DFT (r2SCAN) predicts that aluminum substituting for scandium at the coincidence interface of Al3Sc(111) with N-terminated wurtzite-type AlN(000-1) (most compressed Sc site substituted, 1.16 nm² of interface per antisite atom, supercell of 4:13 surface unit cells, rotated 13.9°, strain on AlN 3.2% and 3.2%) (remark: not checked against measurements; an idealized interface, with no sites tried inside the AlN) has a segregation energy relative to a substitutional site in bulk Al3Sc (negative = favorable segregation) of -0.16 eV.
r2SCAN+rVV10 gives nickel substituting for aluminum at the coincidence interface of Al3Sc(111) with two graphene layers (most open Al site substituted, 1 solute/0.87 nm², supercell of 3:16 surface cells, relative rotation 30°, strain in graphene 1.8% and 1.8%) (remark: not checked against measurements; an idealized interface, with no sites tried inside the graphene) a segregation energy relative to a substitutional site in bulk Al3Sc (negative = favorable segregation) of 0.71 eV.
DFT (PBEsol) gives P on Sc sites at the coincidence-matched interface of Si-terminated 3C-SiC(111) with Al3Sc(111) (one solute per 1.16 nm² of interface, lattice-matched at 4:13 surface cells with a 13.9° twist, mismatch strain of 4.1% and 4.1% taken up by SiC) (remark: not checked against measurements; an idealized interface, with no sites tried inside the SiC) a ΔE_seg for the lowest-energy segregation site, bulk Al3Sc substitutional reference (negative = attractive) of -1.99 eV.